Calculated properties

Crystal, Symmetry, Functional, Remark, Result
NiSO4, Cmcm, r2SCAN+U+rVV10, -, magnetisation 0.00 T; lead of parallel spins over the best other order -10 meV per magnetic atom
double perovskite Ca2FeOsO6, P21/c, DFT-r2SCAN, -, magnetisation 0.21 T
cubic Laves phase Be2Ta, -, r2SCAN-L, -, magnetisation 0.00 T; size of the spin polarisation at Fermi level 0.00 %
Cs3MoF6, Fm-3m, r2SCAN+U, the magnetic order is undecided, magnetisation 0.15 T; lead of parallel spins over the best other order 0.0 meV per magnetic atom